[r2SCAN meta-GGA] HoPdSb (#62) (remark: 4f moments left out): net magnetic moment μ = 0.0 μ_B/atom
[DFT-LDA] MoBeB (#194): shear modulus μ = 222 GPa, Young's modulus = 527 GPa
[r2SCAN meta-GGA] UZr3C4 (#139): atomic volume = 14 Å^3/atom
[r2SCAN meta-GGA] Sc2Mg2Zr4Nb2Al9 (#166): atomic volume = 18 Å^3/atom
[r2SCAN meta-GGA] La4Cu2O (#139): net magnetic moment μ = 0.0 μ_B/atom
[HSE06 hybrid DFT] RuRhAs2 (#26): calculated band gap = 0.0 eV
[r2SCAN meta-GGA] CuMgWMoO8 (#2), neutral missing O atom (V_O), O-rich limit: defect formation enthalpy ΔHf = 2.1 eV
[r2SCAN meta-GGA] Ga4SeS3 (R3m): atomic volume = 23 Å^3/atom
[GW (G0W0@HSE06)] Ca8MgCd3As4Te6 (Pm), start: HSE06: calculated band gap = 2.1 eV
[r2SCAN meta-GGA] (11-20)-oriented Sr7Nb2O12 surface (#148): surface energy σ = 0.9 J m⁻²
[G0W0@r²SCAN (with r²SCAN's spin-orbit coupling added)] InAl3Te6 (#144): calculated Eg^dir (G0W0+SOC) = 2.03 eV, smallest vertical gap minus band gap by single-shot GW including spin-orbit effects = 0.00 eV
[r²SCAN+rVV10] Cu2ReCl6 (#2): mass density = 4.65 g/cm3, cohesive energy of the solid = 3.48 eV atom⁻¹
[r2SCAN meta-GGA] (10-1)-oriented Fe2RuAl2Si3 surface (#2): surface energy σ = 1.8 J m⁻²
[r2SCAN meta-GGA] CsLuHf2O6 (#25): heat of formation = -3.4 eV atom⁻¹
[r2SCAN meta-GGA] PrPt4Tl (#139): compression modulus = 57 GPa
[HSE06 hybrid DFT] LaNb3O6 (#193): calculated direct band gap = 2.14 eV
[r²SCAN+rVV10] Cs2PtTe2S (P1): compression modulus = 20 GPa
[r2SCAN meta-GGA] LaPt4Au (#216): mass density = 16.67 g/cm3, decomposition energy ΔEd (compound minus competing phases) = 7 meV atom⁻¹, cohesive energy of the solid = 5.80 eV atom⁻¹, electronic density of states at the Fermi level N(EF) = 0.52 per eV per atom
[r²SCAN+U] V5O12 (C2): atomic volume = 11 Å^3/atom
[HSEsol] Tl2Mg24Te13Se13 (#146): net magnetic moment μ = 0.0 μ_B/atom
[r2SCAN meta-GGA] Mg2FeTi3N6 (#12): heat of formation = -1.4 eV atom⁻¹
[r²SCAN+rVV10] Zn2Be4SeS5 (P1): net magnetic moment μ = 0.0 μ_B/atom
[r2SCAN meta-GGA] anilite (Cu7S4): shear modulus μ = 18 GPa, Young's modulus = 52 GPa
[r2SCAN meta-GGA] Mo2NiPt3 (#47), neutral missing Ni atom (V_Ni): change in net spin moment caused by a single vacancy = 0.00 μB